Crystal; Symmetry; Method; E_form [eV atom⁻¹]
Cu2 Ti1; P6/mmm; BEEF-vdW; -0.08